According to RPBE, N at the asymmetric 52.2° grain boundary (3 -4 0)/(2 -11 10) (Σ75) in CsCl-type RuAl (lowest arrangement found, 3.0 solute atoms per nm²) (remark: not checked against measurements; the solute changed the boundary's structure; a lower structure may exist) has a mean segregation energy per solute atom (segregated state minus most stable site in bulk RuAl) of -0.72 eV.